Computed values

rev-vdW-DF2 gives triclinic ordered W0.5Mo0.5Se0.125S0.125Te1.75 in P1 an alloy formation enthalpy from the Cm parent compounds W2Mo2SeTe7 and W2Mo2STe7 of -0.457 meV atom⁻¹ and a mh* (harmonic average over directions) of 2.427 m₀.